Compound & Case & Method & Result \\
\hline
interstitial C atom beneath the Al3Ta(110) surface with Al termination & C in its lowest-energy position at 2.15–5 Å depth, 1.4 atoms nm⁻² & rev-vdW-DF2 & height of C above the clean surface's top atoms -5.28 Å; distance from C to the nearest Al 2.00 Å; distance from C to the nearest Ta 2.05 Å; Bader charge of C -2.76 e \\
transition state for diffusion of C into the TiN(100) surface & 1.4 C atoms per nm², between the lowest-energy surface and subsurface (depth ≤ 2.15 Å) sites & rev-vdW-DF2 & height of C above the clean surface's top atoms 1.51 Å; distance from C to the nearest N 1.21 Å; distance from C to the nearest Ti 2.26 Å; Bader charge of C 0.54 e \\